DFT results

We ran r2SCAN+D3(BJ)-ATM on orthorhombic O<sub>5</sub>V<sub>2</sub> (Pmmn, orthorhombic) (sheared by +2.25% between the [010] and [100] axes) and found that its strain energy E<sub>s</sub> is 0.909 meV per atom and its shear stress σ<sub>s</sub> is 1.038 GPa.

When cassiterite (O<sub>2</sub>Sn) is calculated with PBEsol on HSE06 bands+SOC, the directionally averaged electron mobility at room temperature is 382.4 cm² V⁻¹ s⁻¹, the in-plane (basal) electron mobility at room temperature is 330.1 cm² V⁻¹ s⁻¹, the c-axis electron mobility μ<sub>n</sub> (300 K) is 487.2 cm² V⁻¹ s⁻¹, the average electron mobility in the strained plane at room temperature is 408.6 cm² V⁻¹ s⁻¹ and the out-of-plane electron mobility at room temperature under in-plane strain is 330.1 cm² V⁻¹ s⁻¹. Experiment gives it an electron mobility of 250 cm²/(V s) (bulk, approximate value), an electron mobility of 260 cm²/(V s) (single crystal, undoped) and an electron mobility of 240 cm²/(V s) (rutile, highest reported, undoped).

We ran r2SCAN meta-GGA on AlCuNiTi (F-43m, cubic) (at a pressure of 12 GPa) and found that its min. optical phonon freq. at Γ (imag. as negative) is 157.6 1/cm.

We ran r2SCAN+D4 on CuPS3 (P42/mnm) and found that its min. optical phonon freq. at Γ (imag. as negative) is 43.48 1/cm, its average electronic part of the relative permittivity is 6.671 and its n<sub>avg</sub> (long-wavelength limit, mean over directions) is 2.583.

We ran PET-OMat-S (machine-learned potential) on Ba2RuH6 (Fm-3m) and found that its min. optical phonon freq. at Γ (imag. as negative) is 97.08 1/cm.

When MoNV (P3m1, trigonal) (constrained to the TiVN lattice) is calculated with PBEsol+DMFT, the calculated bandgap is 0.0 eV.

When Y2VPt3 (R-3m) is calculated with HSE12s, the calculated bandgap is 0.0 eV.

We ran DFT (PBEsol) on NTaTi (P4/nmm, tetragonal) and found that its enthalpy of formation is -0.9 eV/atom.